Simulation summary

r²SCAN+rVV10 gives the reaction O-WF5* + iPrOH → O-WF4(OiPr)* + HF (co-reactant's ligand exchange; following O-H* + WF6 → O-WF5* + HF; the grafted W is bonded to one O of the surface) on SiO₂(101) (α-cristobalite, 4.9 single silanols/nm²) (in-plane supercell area of 1.63 nm²) (remark: this method missed its lab check on barriers) a forward barrier from the adsorbed state of 0.93 eV, a barrier height measured from the separated reactants of -0.02 eV and an Ea,rev (from adsorbed products) of 0.63 eV.
r²SCAN+rVV10 gives the etch step (*Si)2(*SiBr)SiBr + Cl2(g) → (*Si)2SiBrCl + *SiBrCl (Cl2 breaking the Si-Si dimer bond) on Br/Si(100)-(2×1) with Br-Si-Si-Br dimers (simulation cell of 1.18 nm²) (remark: this method missed its lab check on barriers; a lower path may exist) a forward barrier from the adsorbed state of 0.95 eV, an energy of the transition state with respect to the infinitely separated reactants of 0.75 eV, an energy barrier for the reverse reaction of 1.68 eV and an overall activation barrier ΔE‡ (largest uphill difference between any state and a subsequent one) of 0.95 eV.
rev-vdW-DF2//r²SCAN+rVV10 gives the etch step (*Ge)(*GeH)2Ge• + CH3Cl(g) → (*Ge)(*GeH)2GeCl + CH3(g) (the dangling bond taking Cl from CH3Cl) on Ge(110), with one H on each top Ge atom (1.36 nm² cell) (remark: r2SCAN+rVV10 missed its lab check on barriers; semilocal DFT tends to lower or remove radicals' barriers) a forward barrier from the adsorbed state of 0.42 eV, an energy of the transition state with respect to the infinitely separated reactants of 0.19 eV, a reverse barrier height measured from the adsorbed product state of 0.21 eV and an overall activation energy (maximum energy rise from any state to any later state, desorption included) of 0.42 eV.